Computed values

Within a learned potential, Reuss's bound at 300 K, on a structure that the potential relaxed and DFT didn't, LuRhPdGe2 (space group I-4m2) is found to have a Reuss-averaged bulk modulus BR at 300 K (ML potential) of 129.1 GPa.